Computed values

- ordered WNbS$_{0.5}$Se$_{3.5}$ (space group P3m1): rVV10 heat of formation -0.7 eV atom⁻¹
- ordered Cd$_{0.25}$Mg$_{0.75}$Se$_{0.75}$Te$_{0.25}$ (space group R3m): r²SCAN lowest zone-center optical phonon frequency (negative if imaginary) 55.28 cm⁻¹
- Y$_{4}$SbS$_{3}$ (space group I4/mmm): PET-MAD-S 1.6 (machine-learned potential) heat of formation -2.0 eV atom⁻¹
- Y$_{2}$NiCu (space group Amm2): HSE computed bandgap 0.0 eV
- ordered CsCl$_{0.25}$Br$_{0.75}$ (space group Pm-3m): r²SCAN+SOC heat of formation -2.1 eV atom⁻¹
- CdSc2ZrO (space group P4/mmm): HSE volume 17 Å³ per atom
- ordered MgAg$_{2}$SiSe$_{0.5}$S$_{3.5}$ (space group Pm): r²SCAN Hill-averaged shear modulus G$_{H}$ 16.93 GPa, E$_{VRH}$ 46.30 GPa, maximum phonon frequency at Γ (simulation cell) 522.9 cm⁻¹, mixing energy relative to MgAg$_{2}$SiSe$_{4}$ and MgAg$_{2}$SiS$_{4}$ in the Pmn21 structure 5.568 meV/atom, Poisson's ratio (Hill) 0.368, longitudinal sound velocity v$_{l}$ (polycrystalline) 4.519 km s⁻¹
- ordered TiMoS$_{2.5}$Te$_{1.5}$ (space group P3m1), +0.75% uniaxial deformation along [1-100]: r²SCAN+D3(BJ) (remark: without LO-TO splitting) highest optical phonon frequency at Γ 433 cm⁻¹
- CuPt-ordered Ga$_{0.5}$Al$_{0.5}$As: HSE computed bandgap 1.8 eV
- ZnB2SiO6 (space group R-3): vdW-DF2 (remark: doubtful: it includes the strain energy of another functional's geometry) heat of formation -2.4 eV atom⁻¹
- ordered HgBr$_{0.75}$Cl$_{0.75}$I$_{0.5}$ (space group Fmm2): rVV10 heat of formation -0.6 eV atom⁻¹
- trigonal WMoS3Te (space group #156), on the lattice of WVS3Te: r²SCAN+D3(BJ) average distance from each atom to its closest neighbor 2.465 angstrom, avg. NN distance at the Mo site (6 neighbors) 2.425 angstrom
- TaW (space group P4/nmm): rSCAN volume 17 Å³ per atom
- Nb3Mn2Pd (space group P4/mmm): HSE volume 15 Å³ per atom
- YBi3O4Se2 (space group Amm2), +1% biaxial strain in the (001) plane, other dimensions held: HSE computed E$_{g}$^dir 2.556 eV
- monoclinic Au2CsK2P2Rb (space group Pm, No. 6): r²SCAN+SOC volume 31 Å³ per atom
- SrZn2 (space group P4/nmm): r²SCAN computed bandgap 0.0 eV
- Sc$_{2}$N (space group I4$_{1}$/amd): r²SCAN volume 16 Å³ per atom
- HgHfCl$_{6}$ (space group R-3), +4.5% uniaxial deformation along [0001]: WC computed bandgap 2.0 eV
- NiAgCu$_{3}$ (space group Imm2), (001) in-plane biaxial strain of -1.5%: MS1 DOS near E$_{F}$ (about ±0.2 eV) 0.467 states/eV per atom
- AlB$_{2}$N$_{3}$ (space group P6$_{3}$mc), (0001) in-plane biaxial strain of -1%: DD-RSH-CAM computed bandgap 5.9 eV
- AsTeBr (space group P6$_{3}$mc): rev-vdW-DF2 hole effective mass (harmonic mean over directions) 0.584 mₑ, Hill-averaged shear modulus G$_{H}$ 16.70 GPa, E$_{VRH}$ 41.61 GPa, C$_{11}$ 66.08 GPa, C$_{12}$ 21.13 GPa
- Pb4HgTeSe4 (space group I4/m): r²SCAN+SOC DOS near E$_{F}$ (about ±0.2 eV) 0.142 states/eV per atom
- HfRuCoZn (space group F-43m): r²SCAN computed bandgap 0.0 eV